NaY2S3 (P63/mmc), (10-10) surface by r²SCAN -> surface energy 0.71 J/m²
V3B8(0001) (#191) by GGA-PBEsol -> surface energy 1.75 J/m²
Au4Al3(112) (#139) by r²SCAN -> surface energy 0.84 J/m²
Li2MgSiTe4(103) (#82) by r²SCAN+rVV10 -> surface energy 0.50 J/m²
Zr16AsO31(1-10) (#1) by r²SCAN -> surface energy 1.02 J/m²
SmFe2Si2 (I4/mmm), (001) surface, no spin by r²SCAN -> surface energy 1.71 J/m²
Cu3Ga3Te4Se2 (C2), (610) surface by r²SCAN+rVV10 -> surface energy 0.54 J/m²
Ni5PtZn2 (I4/mmm), (110) surface by r²SCAN+rVV10 -> surface energy 2.36 J/m²